First-principles data

Task: estimate the transition-state theory on optB88-vdW//r2SCAN+rVV10 result for the reaction MoCl5 → MoCl4* + Cl* (opening one of the surface's Si-Si bonds) on Si(100)-(2×1), with one Cl on each dimer atom (1.18 nm² cell, gas at 10 Pa) (remark: r2SCAN+rVV10 missed its lab check on sticking probabilities; a spin crossing wasn't calculated; an upper limit; with estimated vibrations).
Answer: log10 of the rate constant from the adsorbed state in s⁻¹ at 250 °C -5.7

Task: estimate the transition-state theory on rev-vdW-DF2//r2SCAN+rVV10 result for the reaction Ru(tmm)(CO)3 → C7H5O3Ru* + H* (by C-H scission; Ru(tmm)(CO)3 = tricarbonyl(trimethylenemethane)ruthenium) at a full inhibitor layer of imidazole (bound by imidazole → C3H3N2* + ½ H2; 4.4 per nm²) on bare Ru(0001) surface (lateral cell area 1.57 nm², under 10 Pa of gas) (remark: not checked against measurements; from a constrained structure, not a true saddle; the inhibitors move aside, over an unknown barrier; the top may be a constrained point on the way into the layer; with estimated vibrations).
Answer: log10 of the rate constant from the adsorbed state in s⁻¹ at 250 °C 0.8, lg(k_rev/s⁻¹), T = 250 °C 5.7 and base-10 logarithm of the reactive sticking coefficient, 250 °C -12.2